DFT results

gas-phase reaction Ga(NMe2)3 + NH3 → Ga(NH2)(NMe2)2 + HNMe2 | transition-state theory on CCSD(T)//PBE0-D3(BJ) (remark: not checked against measurements; the barrier from the reactants' complex may be much higher) | log10 of the rate per molecule in s⁻¹ under 100 Pa of the co-reactant (200 °C): 2.1 | log10 of the rate per molecule in s⁻¹ under 100 Pa of the co-reactant (300 °C): 2.2 | log10 of the rate per molecule in s⁻¹ under 100 Pa of the co-reactant (400 °C): 2.3
gas-phase reaction Nb(NtBu)(NEt2)3 + SiH4 → Nb(NtBu)H(NEt2)2 + SiH3(NEt2) | transition-state theory on ωB97M-V (remark: not checked against measurements; a lower saddle may have been missed) | log10 of the rate per molecule in s⁻¹ under 100 Pa of the co-reactant (200 °C): -4.8 | log10 of the rate per molecule in s⁻¹ under 100 Pa of the co-reactant (300 °C): -3.8 | log10 of the rate per molecule in s⁻¹ under 100 Pa of the co-reactant (400 °C): -3.0
the gas-phase reaction Al(iPr)3 + H2O → Al(iPr)2(OH) + C3H8 | transition-state theory on ωB97M-V//PBE0-D3(BJ) (remark: not checked against measurements; the reactants first form a complex; the barrier from the reactants' complex may be much higher) | log10 of the rate per molecule in s⁻¹ under 100 Pa of the co-reactant (200 °C): 3.5 | log10 of the rate per molecule in s⁻¹ under 100 Pa of the co-reactant (300 °C): 3.2 | log10 of the rate per molecule in s⁻¹ under 100 Pa of the co-reactant (400 °C): 3.0
gas-phase reaction Al(NEt2)3 + NH3 → Al(NH2)(NEt2)2 + HNEt2 | transition-state theory on r2SCAN-D4//PBE0-D3(BJ) (remark: not checked against measurements; the saddle lies below the separated products; the reactants first form a complex; the barrier from the reactants' complex may be much higher) | log10 of the rate per molecule in s⁻¹ under 100 Pa of the co-reactant (200 °C): 5.8 | log10 of the rate per molecule in s⁻¹ under 100 Pa of the co-reactant (300 °C): 5.1 | log10 of the rate per molecule in s⁻¹ under 100 Pa of the co-reactant (400 °C): 4.6
gas-phase reaction Mg(Me-amd)2 + H2O → Mg(OH)(Me-amd) + HMe-amd, Me-amd: N,N'-dimethylacetamidinato | transition-state theory on ωB97M-V//PBE0-D3(BJ) (remark: not checked against measurements; the saddle lies below the separated products; the reactants first form a complex; the barrier from the reactants' complex may be much higher) | log10 of the rate per molecule in s⁻¹ under 100 Pa of the co-reactant (200 °C): 4.1 | log10 of the rate per molecule in s⁻¹ under 100 Pa of the co-reactant (300 °C): 5.1 | log10 of the rate per molecule in s⁻¹ under 100 Pa of the co-reactant (400 °C): 5.1
gas-phase reaction MoOCl3 + NH3 → MoOCl2(NH2) + HCl | transition-state theory on ωB97M-V//PBE0-D3(BJ) (remark: not checked against measurements; the barrier from the reactants' complex may be much higher) | log10 of the rate per molecule in s⁻¹ under 100 Pa of the co-reactant (200 °C): -1.8 | log10 of the rate per molecule in s⁻¹ under 100 Pa of the co-reactant (300 °C): -1.0 | log10 of the rate per molecule in s⁻¹ under 100 Pa of the co-reactant (400 °C): -0.4
the gas-phase reaction VCl4 + HF → VFCl3 + HCl | transition-state theory on PBE0-D3(BJ) (remark: not checked against measurements; the barrier from the reactants' complex may be much higher) | log10 of the rate per molecule in s⁻¹ under 100 Pa of the co-reactant (200 °C): -1.6 | log10 of the rate per molecule in s⁻¹ under 100 Pa of the co-reactant (300 °C): -0.7 | log10 of the rate per molecule in s⁻¹ under 100 Pa of the co-reactant (400 °C): -0.1
gas-phase reaction SiBr4 + NH3 → SiBr3(NH2) + HBr | transition-state theory on r2SCAN-D4//PBE0-D3(BJ) (remark: not checked against measurements; the barrier from the reactants' complex may be much higher) | log10 of the rate per molecule in s⁻¹ under 100 Pa of the co-reactant (200 °C): -3.2 | log10 of the rate per molecule in s⁻¹ under 100 Pa of the co-reactant (300 °C): -2.1 | log10 of the rate per molecule in s⁻¹ under 100 Pa of the co-reactant (400 °C): -1.4
the gas-phase reaction TiMe4 + NH3 → TiMe3(NH2) + CH4 | transition-state theory on r2SCAN-D4//PBE0-D3(BJ) (remark: not checked against measurements; the barrier from the reactants' complex may be much higher) | log10 of the rate per molecule in s⁻¹ under 100 Pa of the co-reactant (200 °C): -2.4 | log10 of the rate per molecule in s⁻¹ under 100 Pa of the co-reactant (300 °C): -1.4 | log10 of the rate per molecule in s⁻¹ under 100 Pa of the co-reactant (400 °C): -0.7
gas-phase reaction ZnCl2 + H2S → ZnCl(SH) + HCl | transition-state theory on PBE0-D3(BJ) (remark: not checked against measurements; the saddle lies below the separated products; the barrier from the reactants' complex may be much higher) | log10 of the rate per molecule in s⁻¹ under 100 Pa of the co-reactant (200 °C): 1.8 | log10 of the rate per molecule in s⁻¹ under 100 Pa of the co-reactant (300 °C): 2.1 | log10 of the rate per molecule in s⁻¹ under 100 Pa of the co-reactant (400 °C): 2.4
gas-phase reaction SiMe(NMe2)3 + H2O → Si(NMe2)3(OH) + CH4 | transition-state theory on ωB97M(2)//PBE0-D3(BJ) (remark: not checked against measurements; the barrier from the reactants' complex may be much higher) | log10 of the rate per molecule in s⁻¹ under 100 Pa of the co-reactant (200 °C): -21.4 | log10 of the rate per molecule in s⁻¹ under 100 Pa of the co-reactant (300 °C): -17.4 | log10 of the rate per molecule in s⁻¹ under 100 Pa of the co-reactant (400 °C): -14.5
gas-phase reaction Zn(OMe)2 + H2S → Zn(OMe)(SH) + MeOH | transition-state theory on ωB97M(2)//PBE0-D3(BJ) (remark: not checked against measurements; the reactants first form a complex; the barrier from the reactants' complex may be much higher) | log10 of the rate per molecule in s⁻¹ under 100 Pa of the co-reactant (200 °C): 4.5 | log10 of the rate per molecule in s⁻¹ under 100 Pa of the co-reactant (300 °C): 4.2 | log10 of the rate per molecule in s⁻¹ under 100 Pa of the co-reactant (400 °C): 4.0
gas-phase reaction Bi(NMe2)3 + NH3 → Bi(NH2)(NMe2)2 + HNMe2 | transition-state theory on r2SCAN-D4//PBE0-D3(BJ) (remark: not checked against measurements; the barrier from the reactants' complex may be much higher) | log10 of the rate per molecule in s⁻¹ under 100 Pa of the co-reactant (200 °C): -2.3 | log10 of the rate per molecule in s⁻¹ under 100 Pa of the co-reactant (300 °C): -1.4 | log10 of the rate per molecule in s⁻¹ under 100 Pa of the co-reactant (400 °C): -0.8
the gas-phase reaction Ti(NEt2)4 + HF → TiF(NEt2)3 + HNEt2 | transition-state theory on ωB97M-V//PBE0-D3(BJ) (remark: not checked against measurements; the reactants first form a complex; the barrier from the reactants' complex may be much higher) | log10 of the rate per molecule in s⁻¹ under 100 Pa of the co-reactant (200 °C): 5.8 | log10 of the rate per molecule in s⁻¹ under 100 Pa of the co-reactant (300 °C): 5.1 | log10 of the rate per molecule in s⁻¹ under 100 Pa of the co-reactant (400 °C): 4.6
the gas-phase reaction Rh(C5Me5)(chd) + H2 → RhH(chd) + C5Me5H, chd: 1,3-cyclohexadiene | transition-state theory on CCSD(T)//PBE0-D3(BJ) (remark: not checked against measurements; the saddle lies below the separated products; oxidative addition wasn't searched) | log10 of the rate per molecule in s⁻¹ under 100 Pa of the co-reactant (200 °C): -18.4 | log10 of the rate per molecule in s⁻¹ under 100 Pa of the co-reactant (300 °C): -13.6 | log10 of the rate per molecule in s⁻¹ under 100 Pa of the co-reactant (400 °C): -11.1
gas-phase reaction Hf(OMe)4 + NH3 → Hf(NH2)(OMe)3 + MeOH | transition-state theory on ωB97M(2)//PBE0-D3(BJ) (remark: not checked against measurements; the saddle lies below the separated products; the barrier from the reactants' complex may be much higher) | log10 of the rate per molecule in s⁻¹ under 100 Pa of the co-reactant (200 °C): -1.4 | log10 of the rate per molecule in s⁻¹ under 100 Pa of the co-reactant (300 °C): -0.6 | log10 of the rate per molecule in s⁻¹ under 100 Pa of the co-reactant (400 °C): 0.0
gas-phase reaction Ti(NEt2)4 + H2S → Ti(NEt2)3(SH) + HNEt2 | transition-state theory on PBE0-D3(BJ) (remark: not checked against measurements; the barrier from the reactants' complex may be much higher) | log10 of the rate per molecule in s⁻¹ under 100 Pa of the co-reactant (200 °C): 2.1 | log10 of the rate per molecule in s⁻¹ under 100 Pa of the co-reactant (300 °C): 2.1 | log10 of the rate per molecule in s⁻¹ under 100 Pa of the co-reactant (400 °C): 2.0
gas-phase reaction Ir(hfac)(chd) + H2 → IrH(chd) + Hhfac, chd: 1,3-cyclohexadiene, hfac: hexafluoroacetylacetonato | transition-state theory on r2SCAN-D4//PBE0-D3(BJ) (remark: not checked against measurements; the saddle lies below the separated products; oxidative addition wasn't searched) | log10 of the rate per molecule in s⁻¹ under 100 Pa of the co-reactant (200 °C): -9.3 | log10 of the rate per molecule in s⁻¹ under 100 Pa of the co-reactant (300 °C): -5.8 | log10 of the rate per molecule in s⁻¹ under 100 Pa of the co-reactant (400 °C): -3.3
gas-phase reaction HfI4 + NH3 → HfI3(NH2) + HI | transition-state theory on ωB97M(2)//PBE0-D3(BJ) (remark: not checked against measurements; the barrier from the reactants' complex may be much higher) | log10 of the rate per molecule in s⁻¹ under 100 Pa of the co-reactant (200 °C): -5.4 | log10 of the rate per molecule in s⁻¹ under 100 Pa of the co-reactant (300 °C): -3.8 | log10 of the rate per molecule in s⁻¹ under 100 Pa of the co-reactant (400 °C): -2.7
gas-phase reaction Si(NCO)4 + NH3 → Si(NCO)3(NH2) + HNCO | transition-state theory on r2SCAN-D4//PBE0-D3(BJ) (remark: not checked against measurements; the barrier from the reactants' complex may be much higher) | log10 of the rate per molecule in s⁻¹ under 100 Pa of the co-reactant (200 °C): -9.3 | log10 of the rate per molecule in s⁻¹ under 100 Pa of the co-reactant (300 °C): -7.3 | log10 of the rate per molecule in s⁻¹ under 100 Pa of the co-reactant (400 °C): -6.0
gas-phase reaction MoCl6 + H2O → MoCl5(OH) + HCl | transition-state theory on PBE0-D3(BJ) (remark: not checked against measurements; the barrier from the reactants' complex may be much higher) | log10 of the rate per molecule in s⁻¹ under 100 Pa of the co-reactant (200 °C): -4.5 | log10 of the rate per molecule in s⁻¹ under 100 Pa of the co-reactant (300 °C): -3.1 | log10 of the rate per molecule in s⁻¹ under 100 Pa of the co-reactant (400 °C): -2.1
gas-phase reaction SiMe2(NMe2)2 + H2O → SiMe(NMe2)2(OH) + CH4 | transition-state theory on ωB97M(2)//PBE0-D3(BJ) (remark: not checked against measurements; the barrier from the reactants' complex may be much higher) | log10 of the rate per molecule in s⁻¹ under 100 Pa of the co-reactant (200 °C): -20.1 | log10 of the rate per molecule in s⁻¹ under 100 Pa of the co-reactant (300 °C): -16.3 | log10 of the rate per molecule in s⁻¹ under 100 Pa of the co-reactant (400 °C): -13.6
the gas-phase reaction WF4 + NH3 → WF3(NH2) + HF | transition-state theory on PBE0-D3(BJ) (remark: not checked against measurements; the barrier from the reactants' complex may be much higher) | log10 of the rate per molecule in s⁻¹ under 100 Pa of the co-reactant (200 °C): -2.3 | log10 of the rate per molecule in s⁻¹ under 100 Pa of the co-reactant (300 °C): -1.4 | log10 of the rate per molecule in s⁻¹ under 100 Pa of the co-reactant (400 °C): -0.7
gas-phase reaction MoH6 + NH3 → MoH5(NH2) + H2 | transition-state theory on ωB97M(2)//PBE0-D3(BJ) (remark: not checked against measurements; the reactants first form a complex; the barrier from the reactants' complex may be much higher) | log10 of the rate per molecule in s⁻¹ under 100 Pa of the co-reactant (200 °C): 6.4 | log10 of the rate per molecule in s⁻¹ under 100 Pa of the co-reactant (300 °C): 6.0 | log10 of the rate per molecule in s⁻¹ under 100 Pa of the co-reactant (400 °C): 5.7
gas-phase reaction Bi(NEtMe)3 + NH3 → Bi(NH2)(NEtMe)2 + HNEtMe | transition-state theory on r2SCAN-D4//PBE0-D3(BJ) (remark: not checked against measurements; the barrier from the reactants' complex may be much higher) | log10 of the rate per molecule in s⁻¹ under 100 Pa of the co-reactant (200 °C): -2.8 | log10 of the rate per molecule in s⁻¹ under 100 Pa of the co-reactant (300 °C): -1.9 | log10 of the rate per molecule in s⁻¹ under 100 Pa of the co-reactant (400 °C): -1.2
gas-phase reaction Ru(EtCp)Me(CO)2 + NH3 → RuMe(NH2)(CO)2 + EtCpH | transition-state theory on CCSD(T)//PBE0-D3(BJ) (remark: not checked against measurements; the saddle lies below the separated products; the barrier from the reactants' complex may be much higher) | log10 of the rate per molecule in s⁻¹ under 100 Pa of the co-reactant (200 °C): -16.6 | log10 of the rate per molecule in s⁻¹ under 100 Pa of the co-reactant (300 °C): -13.4 | log10 of the rate per molecule in s⁻¹ under 100 Pa of the co-reactant (400 °C): -11.1
gas-phase reaction TeEt2 + NH3 → TeEt(NH2) + C2H6 | transition-state theory on PBE0-D3(BJ) (remark: not checked against measurements; the barrier from the reactants' complex may be much higher) | log10 of the rate per molecule in s⁻¹ under 100 Pa of the co-reactant (200 °C): -27.1 | log10 of the rate per molecule in s⁻¹ under 100 Pa of the co-reactant (300 °C): -21.8 | log10 of the rate per molecule in s⁻¹ under 100 Pa of the co-reactant (400 °C): -18.1
gas-phase reaction WO2Br2 + SiH4 → WO2HBr + SiH3Br | transition-state theory on PBE0-D3(BJ) (remark: not checked against measurements) | log10 of the rate per molecule in s⁻¹ under 100 Pa of the co-reactant (200 °C): -8.0 | log10 of the rate per molecule in s⁻¹ under 100 Pa of the co-reactant (300 °C): -6.1 | log10 of the rate per molecule in s⁻¹ under 100 Pa of the co-reactant (400 °C): -4.8
gas-phase reaction InEt3 + H2S → InEt2(SH) + C2H6 | transition-state theory on ωB97M(2)//PBE0-D3(BJ) (remark: not checked against measurements; the barrier from the reactants' complex may be much higher) | log10 of the rate per molecule in s⁻¹ under 100 Pa of the co-reactant (200 °C): -2.0 | log10 of the rate per molecule in s⁻¹ under 100 Pa of the co-reactant (300 °C): -1.3 | log10 of the rate per molecule in s⁻¹ under 100 Pa of the co-reactant (400 °C): -0.8
the gas-phase reaction HfCp(NMe2)3 + H2O → Hf(NMe2)3(OH) + CpH | transition-state theory on ωB97M(2)//PBE0-D3(BJ) (remark: not checked against measurements; the barrier from the reactants' complex may be much higher) | log10 of the rate per molecule in s⁻¹ under 100 Pa of the co-reactant (200 °C): -6.8 | log10 of the rate per molecule in s⁻¹ under 100 Pa of the co-reactant (300 °C): -5.2 | log10 of the rate per molecule in s⁻¹ under 100 Pa of the co-reactant (400 °C): -4.1
gas-phase reaction Ir(EtCp)(cod) + H2O → Ir(OH)(cod) + EtCpH, cod: 1,5-cyclooctadiene | transition-state theory on r2SCAN-D4//PBE0-D3(BJ) (remark: not checked against measurements; the saddle lies below the separated products; the barrier from the reactants' complex may be much higher) | log10 of the rate per molecule in s⁻¹ under 100 Pa of the co-reactant (200 °C): -11.2 | log10 of the rate per molecule in s⁻¹ under 100 Pa of the co-reactant (300 °C): -7.6 | log10 of the rate per molecule in s⁻¹ under 100 Pa of the co-reactant (400 °C): -5.0
gas-phase reaction Sn(NEtMe)4 + NH3 → Sn(NH2)(NEtMe)3 + HNEtMe | transition-state theory on r2SCAN-D4//PBE0-D3(BJ) (remark: not checked against measurements; the barrier from the reactants' complex may be much higher) | log10 of the rate per molecule in s⁻¹ under 100 Pa of the co-reactant (200 °C): -1.0 | log10 of the rate per molecule in s⁻¹ under 100 Pa of the co-reactant (300 °C): -0.5 | log10 of the rate per molecule in s⁻¹ under 100 Pa of the co-reactant (400 °C): -0.2